Computed values

compound; space group; case; theory; surface energy [J m-2]
P; P-1; (10-1) surface; r2SCAN+rVV10; 0.14